First-principles data

Q: What does r2SCAN+rVV10 give for polar orthorhombic (Pca21) ZrO2 with Ti on 12.5% of the cation sites ((001) film at -2% biaxial strain, one quasi-random Zr28Ti4O64 cell, uniform polarization reversal through the tetragonal structure)?
A: The mean travel of the anions relative to the cations is 0.615 Å and the effective charge of an anion over its travel is -2.05 e.

Task: estimate the r2SCAN+rVV10 result for polar orthorhombic (Pca21) Hf0.5Zr0.5O2 with Sc on 12.5% of the cation sites and compensating vacancies on 3.12% of the O sites (film orientation (001), biaxial strain +2%, one Hf14Zr14Sc4O62 SQS, switching path: uniform, via Pbcm, oxygen through the cation planes).
Answer: mean travel of the anions relative to the cations 0.807 Å and effective charge of an anion over its travel -2.06 e